At the DFT-r2SCAN level, the (111) surface of Rb2RuI6 (Fm-3m) (19.1 Å film) shows a maximum local spin moment of 1.516 μB.
At the N12 level, GdZnAsO (P4/nmm, no. 129) shows a maximum local spin moment of 6.696 μB.